Calculated properties

Calculations on C on O's site next to Ti on Ga's site in β-Ga2O3 [C2/m] (charge 0, spin 1/2, on the Ga site with 6 O at a mean 2.00 Å and the O site with 3 Ga at a mean 1.87 Å, about Cs symmetry, nucleus: Ga with 4 O at 1.83 to 1.87 Å, 3.32 Å from the atom with the most spin, mean of 2 alike) with HSE06 (remark: this charge is never the stable one) yield a nuclear quadrupole coupling constant (NQCC) of gallium-69 of 13.7 MHz, a quadrupolar asymmetry parameter ηQ of 0.68, an integrated spin magnetization in the atom's Voronoi volume of -0.001 electrons and a p contribution to the site's PAW-sphere spin magnetisation of -0.001 electrons.
With PBEsol on HSE06 geometries, we obtain for tantalum substituting for gallium (Ta_Ga) in hexagonal gallium nitride (charge +1, spin 1/2, about Cs symmetry, nucleus: Ga with 4 N at 1.93 to 1.97 Å, 3.19 Å from the atom with the most spin) a nuclear quadrupole coupling constant (NQCC) of gallium-69 of 14.0 MHz and an integrated spin magnetization in the atom's Voronoi volume of 0.015 electrons.